## GaAs, Au_i center, charge state +1, free-carrier scattering neglected, defect concentration 1 × 10²⁰ cm⁻³, T = 300 K, RTA
PBEsol (partly with r²SCAN force constants) + T-matrix and Boltzmann transport results
remark: the same calculation in r2SCAN missed its lab check on dopants that give free carriers; the defect's scattering is probably a little low; rough, as an atom is too loosely held to be harmonic
phonon frequency (below which 50% of the heat is carried): 1.8 THz
phonon mean free path (below which 50% of the heat is carried): 63 nm

## beta-Si3N4, Ga_Si center, neutral charge state, 1 unpaired electron, defect concentration 1 × 10²⁰ cm⁻³, T = 300 K, RTA
HSE06 (partly with r²SCAN force constants) + T-matrix and Boltzmann transport results
remark: the same calculation in r2SCAN missed its lab check; leaves out scattering by the defect's spin or reorientation; may not be converged in the phonon mesh; this method makes the pure crystal's conductivity far too high
phonon frequency (below which 50% of the heat is carried): 2.7 THz
phonon mean free path (below which 50% of the heat is carried): 460 nm

## β-Ga2O3 in C2/m, Al_i center, charge state +3, free-carrier scattering neglected, defect concentration 1 × 10²⁰ cm⁻³, T = 300 K, RTA
r²SCAN + T-matrix and Boltzmann transport results
remark: this method missed its lab check on dopants that give free carriers; the defect's scattering is probably a little low
phonon frequency (below which 50% of the heat is carried): 1.7 THz
phonon mean free path (below which 50% of the heat is carried): 97 nm

## c-In2O3, Zn_In center, C2-symmetric In site, neutral, 1 unpaired electron, 1e20 defects/cm³, 300 K, relaxation-time approximation
r²SCAN + T-matrix and Boltzmann transport results
remark: this method missed its lab check; leaves out scattering by the defect's spin or reorientation; the change in the bonds probably reaches beyond the atoms calculated; sensitive to a small gap between the defect's levels
phonon frequency (below which 50% of the heat is carried): 1.5 THz
phonon mean free path (below which 50% of the heat is carried): 130 nm

## MgO, Re_Mg center, defect charge +2, spin moment 3 μB, concentration 1·10²⁰ cm⁻³, RTA solution at T = 300 K, neglecting scattering by free electrons and holes
r²SCAN + T-matrix and Boltzmann transport results
remark: this method missed its lab check on dopants that give free carriers; the defect's scattering is probably a little low; leaves out scattering by the defect's spin or reorientation
phonon frequency (below which 50% of the heat is carried): 6.9 THz
phonon mean free path (below which 50% of the heat is carried): 20 nm